{"compound": "β-gallium(III) oxide", "system": "(Ge_Ga + C_O) complex, charge -1, on the O site with 4 Ga at 1.87 to 2.07 Å and the Ga site with 4 O at 1.84 to 1.87 Å, atom: Ge with 3 O at 1.81 to 1.83 Å and 1 C at 1.82 Å, part of the defect", "method": "r2SCAN", "Ge Bader charge q (ground state) [e]": 2.09}
{"compound": "otherwise clean silicon (001)-(2×1) surface", "system": "reaction Cl* + H* → HCl(g) (recombinative desorption) at the two atoms of one dimer (Si-Cl and Sn-H), 2.36 nm² supercell", "method": "RPBE//r2SCAN+rVV10", "remark": "not checked against measurements", "ΔE to the non-interacting products (reaction energy) [eV]": 1.44, "reaction energy ΔE before by-product desorption, products adsorbed [eV]": 1.45, "energy of desorption of the gaseous product [eV]": -0.01}
{"compound": "thermal atomic layer deposition of Mo on Mo(110) from MoOCl3 and Zn(C2H5)2, with MoOCl3 dosed first", "system": "doses: 10 Pa for 2 s then 100 Pa for 10 s, with 5 s purges", "method": "a mean-field microkinetic model on RPBE//rev-vdW-DF2 (worse than guessing on published processes)", "remark": "this model missed its lab check; self-limited growth, with solid C favoured", "net Mo GPC at 200 °C [atoms/nm²]": 3.5}
{"compound": "HfF4(100) with one added HfF4 unit", "system": "ligand transfer F* + TiCl4 → Cl* + TiFCl3, which hands Cl to the added Hf atom (originally bonded to 6 F), 1.52 nm² cell", "method": "ωB97M-V//r2SCAN+rVV10", "remark": "r2SCAN+rVV10 missed its lab check on barriers; a higher saddle may lie on the way", "intrinsic activation energy (relative to the adsorbed reactant) [eV]": 0.16, "TS energy relative to separated reactants [eV]": -1.00, "barrier for the reverse step, starting from the adsorbed products [eV]": 0.06, "overall energy barrier, desorption included (largest energy rise from any state to any later state) [eV]": 1.17}